clean AlN (11-20), reaction Mg (adatom) + Al (top layer) → Mg (top layer) + Al (adatom) (an adatom's exchange into the top layer), 1.07 nm² surface cell by RPBE//r2SCAN+rVV10 (remark: not checked against measurements) -> reaction energy 0.52 eV